First-principles data

With r2SCAN, from the Fermi surface, we obtain for TlMo6S8 [R-3] an average plasma frequency of 1.40 eV.
With r2SCAN, for the best-conducting or the mean polarisation, we obtain for TaSeS [R3m] (remark: above a zero of ε1 at 1.89 eV that is too damped to count) a first plasmon energy E_p (best-conducting or mean polarisation) of 21.67 eV.